Simulation summary

At the DFT (PBEsol) level, Al2Fe9Ga (Immm) shows a mean distance from Al to its 8 nearest neighbours of 2.454 Å.

At the DFT (r2SCAN) level, Nb6AlGaC2 (Amm2) shows a mean distance from Al to its 8 nearest neighbours of 2.734 Å.